Compound; Symmetry; System; Functional; Result
Rb6Cu3MnTa2Se4S8; Fddd; neutral Cu vacancy; DFT (r2SCAN); ΔM_tot per vacancy -0.89 μ_B
Ag₃PSe₄; Pmn2₁; -; DFT (r2SCAN); "shear modulus μ 13 GPa; modulus of elasticity 34 GPa"